First-principles data

* Li₂CsSb (Amm2): WC electron effective mass m* 0.23 m_0
* SnCdSeO₆ (P312): r²SCAN electron effective mass m* 0.27 m_0
* Cd₄Br₃Cl₅ (Pm): r²SCAN+D4 electron effective mass m* 0.35 m_0
* Al4BP5 (I-4m2): r²SCAN electron effective mass m* 0.38 m_0
* NaCd2GaS4 (I-42m): N12 electron effective mass m* 0.21 m_0
* PdYAs (F-43m): TM electron effective mass m* 0.41 m_0
* Pb₂BaTe₃ (P-3m1): revTPSS electron effective mass m* 0.19 m_0
* CsPbAlCl6 (P312): r²SCAN electron effective mass m* 1.30 m_0
* CaBa₂Te₃ (P-3m1): LMBJ electron effective mass m* 0.44 m_0
* Tl₄Rb₃KS₄ (P3m1): BEEF-vdW electron effective mass m* 0.39 m_0
* Zn₂RbCsP₂ (P-3m1): GGA-PBEsol electron effective mass m* 0.36 m_0
* GaAlTe₂ (Cm): LDA electron effective mass m* 0.24 m_0
* Bi₄SSe₃Te₂ (R3m): HSE06+D3(BJ) electron effective mass m* 0.15 m_0
* Au₂Ag₂Br₃Cl₅ (P1): HSE06+D3(BJ) electron effective mass m* 0.93 m_0
* IrSr₂H₅ (I4mm): rSCAN (remark: doubtful) electron effective mass m* 0.91 m_0
* RbAuSeTe2 (C2/c): r²SCAN+D3(BJ)-ATM electron effective mass m* 0.63 m_0
* HfZnN₂ (I4₁/amd): GGA-PBEsol electron effective mass m* 0.38 m_0
* BiSn₂Zn₂P₂As (C2): HISS electron effective mass m* 0.07 m_0
* TiSn₂O₄ (P-3m1): r²SCAN electron effective mass m* 1.84 m_0
* Mg₅CaSe₆ (C2/m): LDA electron effective mass m* 0.34 m_0
* CsLiPtF6 (P312): r²SCAN+SOC (remark: doubtful) electron effective mass m* 5.20 m_0
* Zn₃AsBr₂Cl (Pm): r²SCAN electron effective mass m* 0.22 m_0
* AuNaRb₃ICl₂ (Pm): vdW-DF-cx (remark: doubtful) electron effective mass m* 0.67 m_0
* K₂ZnMgF₆ (Fm-3m): LDA electron effective mass m* 0.50 m_0
* ZnPb₄S₅ (I-4m2): GGA-PBEsol electron effective mass m* 0.56 m_0
* Y₂TeH₄ (R-3m): r²SCAN-L (remark: doubtful) electron effective mass m* 1.21 m_0
* PdHfGe (F-43m): AM05 electron effective mass m* 0.64 m_0
* Mg₃HgO₄ (P-4m2): AM05 electron effective mass m* 0.28 m_0
* Al₄GaN₅ (I4/m): TPSS electron effective mass m* 0.46 m_0
* VN₂F₄ (P-1): LDA (remark: doubtful) electron effective mass m* 5.23 m_0
* Al₃BN₂P₂ (P-4m2): r²SCAN (remark: doubtful) electron effective mass m* 0.37 m_0
* Ag₂LiCsTe₂ (P-3m1): r²SCAN electron effective mass m* 0.15 m_0